According to r²SCAN, trigonal CuNi2InSb (P3m1) has an E_f of -0.11 eV per atom.
At the PBEsol level, monoclinic NiCr2S4 (C2/m) shows an E_f of -0.65 eV per atom.
At the r²SCAN level, monoclinic Ca2CoZnO6 (C2/m) shows an E_f of -1.89 eV per atom.
According to rev-vdW-DF2, trigonal Ga2P2SnO8 (P-3) has an E_f of -1.86 eV per atom.
At the PBEsol level, trigonal SrCa2As2 (P-3m1) shows an E_f of -1.17 eV per atom.
At the SevenNet-0 (machine-learned potential) level, tetragonal RhNi3Al4 (P4/mmm) shows an E_f of -0.77 eV per atom.
At the PBEsol level, orthorhombic Rb2PdS2 (Cmc21) shows an E_f of -0.90 eV per atom.
At the r²SCAN level, Y2Co5P2 (P4/mmm) (remark: doubtful) shows an E_f of -0.48 eV per atom.
At the HSE06 level, YPd2 (Fd-3m) shows an E_f of -0.95 eV per atom.
According to SevenNet-l3i5 (machine-learned potential), cubic LiPd2In (Fm-3m) has an E_f of -0.60 eV per atom.
According to PET-MAD-S 1.6 (machine-learned potential), trigonal PbTa5C3Ge3 (P3m1) has an E_f of 0.16 eV per atom.
According to PBEsol, orthorhombic Mg2AgF5 (Cmcm) has an E_f of -2.82 eV per atom.